First-principles data

With DFT-PBE, we obtain for a (0 1 0)-oriented surface of Zn2SSe in Cm, No. 8 (7.8 Å film) a computed bandgap energy of 2.64 eV. With WC, we obtain for Ba2Se3S in Pc a mean atomic volume of 31.3 Å³ per atom.